1. CH7NO (space group Pbca, orthorhombic): r2SCAN+rVV10 average C Bader charge 0.50 e, average H Bader charge 0.28 e, average O Bader charge -1.22 e, average N Bader charge -1.20 e